Q: What does transition-state theory on r2SCAN+rVV10 give for the reaction O-H* + Hf(NO3)4 → O-Hf(NO3)3* + HNO3 at a full inhibitor layer of bis(dimethylamino)dimethylsilane (bound by SiMe2(NMe2)2 + H* → SiC4H12N* + C2H7N; 2.1 per nm²), less one molecule per cell, on a-SiO2 (4.1 OH/nm²) (in-plane cell area 1.45 nm², pressure of the gas 10 Pa) (remark: not checked against measurements; one patch of a glass that a learned potential made; the reference layer relaxed to a lower form; the slab has a lower form; with estimated vibrations)?
A: The log10 of the site-normalised net rate (s⁻¹) at 150 °C, parallel reactions not considered is 2.1, the log10 of the site-normalised net rate (s⁻¹) at 250 °C, parallel reactions not considered is 2.1 and the log10 of the site-normalised net rate (s⁻¹) at 350 °C, parallel reactions not considered is 1.8.

Task: estimate the transition-state theory on rev-vdW-DF2//r2SCAN+rVV10 result for the reaction SiMe3(OMe) → SiMe3* + OMe* (SiMe3(OMe) = methoxytrimethylsilane) on clean Ru(0001) surface (in-plane cell area 1.01 nm², pressure of the gas 10 Pa) (remark: this method missed its lab check on sticking probabilities; crowded by its periodic images; from a constrained structure, not a true saddle; the product can fall back, so it assumes a further step that takes 1 s; with estimated vibrations).
Answer: log10 of the site-normalised net rate (s⁻¹) at 150 °C, parallel reactions not considered -1.7, log10 of the site-normalised net rate (s⁻¹) at 250 °C, parallel reactions not considered -4.2, log10 of the site-normalised net rate (s⁻¹) at 350 °C, parallel reactions not considered -5.9 and log10 of the site-normalised net rate (s⁻¹) at 450 °C, parallel reactions not considered -7.0

Task: estimate the transition-state theory on HSE06-D3(BJ)//r2SCAN+rVV10 result for the reaction [C4H12NSi]* + Ru(tmm)(CO)3 → [C4H12NSi]Ru(tmm)(CO)2* + CO (Ru(tmm)(CO)3 = tricarbonyl(trimethylenemethane)ruthenium) at a full inhibitor layer of bis(dimethylamino)dimethylsilane (bound by SiMe2(NMe2)2 + H* → SiC4H12N* + C2H7N; 1.7 per nm²), less one molecule per cell, on a-HfO2 (6.7 OH/nm²) (in-plane cell area 1.19 nm², pressure of the gas 10 Pa) (remark: not checked against measurements; an unconfirmed saddle; one patch of a glass that a learned potential made; with estimated vibrations).
Answer: log10 of the site-normalised net rate (s⁻¹) at 150 °C, parallel reactions not considered -19.6, log10 of the site-normalised net rate (s⁻¹) at 250 °C, parallel reactions not considered -15.8 and log10 of the site-normalised net rate (s⁻¹) at 350 °C, parallel reactions not considered -13.2

Q: What does transition-state theory on rev-vdW-DF2//r2SCAN+rVV10 give for the reaction [C5H9O2]* + Mo(CO)6 → [C5H9O2]Mo(CO)5* + CO at a full inhibitor layer of pivalic acid (bound by tBuCOOH + NH2* → C5H9O2* + NH3; 3.4 per nm²), less one molecule per cell, on amorphous Si3N4 with 4.3 NH2 and 4.3 NH per nm² (1.16 nm² cell, gas at 10 Pa) (remark: not checked against measurements; its edge-sharing tetrahedra may be unusually reactive; one patch of a glass that a learned potential made; the slab has a lower form; with estimated vibrations)?
A: The log10 of the site-normalised net rate (s⁻¹) at 150 °C, parallel reactions not considered is -12.2, the log10 of the site-normalised net rate (s⁻¹) at 250 °C, parallel reactions not considered is -9.9 and the log10 of the site-normalised net rate (s⁻¹) at 350 °C, parallel reactions not considered is -8.2.